DFT results

[r2SCAN with HSE06's shift] a-Si29B47N16H8 (at.%, mass density 2.179 g cm⁻³) (remark: a learned potential made the glass; this method failed a lab check: refractive index): refractive index at 633 nm = 3.003
[r2SCAN+rVV10] a-(In2O3)0.59(Ga2O3)0.22(Al2O3)0.19 (remark: a learned potential made the glass; this method failed its lab check; its conductivities tend to be low): Allen-Feldman thermal conductivity (100 K) = 0.420 W/(m K), Allen-Feldman thermal conductivity (150 K) = 0.552 W/(m K), Allen-Feldman thermal conductivity (200 K) = 0.643 W/(m K), Allen-Feldman thermal conductivity (250 K) = 0.707 W/(m K), Allen-Feldman thermal conductivity (400 K) = 0.807 W/(m K), Allen-Feldman thermal conductivity (500 K) = 0.837 W/(m K)
[r2SCAN with HSE06's shift] a-(SiO2)0.743(Li2O)0.12(P2O5)0.078(MgO)0.06 (remark: a learned potential made the glass): calculated Tauc gap = 7.134 eV, refractive index at 633 nm = 1.500
[r2SCAN with HSE06's shift] a-(SiO2)0.547(Al2O3)0.117(GeO2)0.168(ZnO)0.168 (remark: a learned potential made the glass): calculated Tauc gap = 5.120 eV, refractive index at 633 nm = 1.528